First-principles data

Formula & Case & Functional & Remark & Shortest Al-O bond distance [Å] & d$_{max}$(Al–O) [Å] & Al–F bond length to the adsorbate [Å] \\
\hline
bare (0001) surface of α-Al$_2$O$_3$ & surface Al atom (bonded to 3 O, and to F of the adsorbate; 0.3 Å above the adsorbate-free surface's top heavy atom) beside intact adsorbed ClF3, surface coverage 0.73 nm⁻² & r2SCAN+rVV10 & at best metastable, as a reacted form is lower & 1.71 & 1.73 & 1.83 \\